clean GaAs(001)-c(4×4)β, reaction Sb(CH3)3(g) → Sb(CH3)2* + CH3* (dissociative adsorption) at the two atoms of one dimer (bare As and bare As), the dimer is the middle one of its block, 1.28 nm² cell by r2SCAN+rVV10 => R(Sb-As) in the transition-state geometry, new bond 5.06 angstrom, R(C-As) in the transition-state geometry, new bond 2.31 angstrom, transition-state interatomic distance of the Sb–C bond broken in the reaction 2.80 angstrom, minimum possible magnitude of the imaginary frequency at the saddle point 546 cm⁻¹
clean (110)-oriented AlAs surface, reaction Sb(CH3)3(g) → Sb(CH3)2* + CH3* (dissociative adsorption; Sb(CH3)2 goes to the As atom and CH3 to the Al atom) at two bonded surface atoms (bare Al and bare As), 1.36 nm² supercell by r2SCAN+rVV10 => saddle-point distance R(Sb···As) of the bond formed in the reaction 3.07 angstrom, saddle-point distance R(C···Al) of the bond formed in the reaction 2.04 angstrom, saddle-point distance R(Sb···C) of the bond broken in the reaction 2.81 angstrom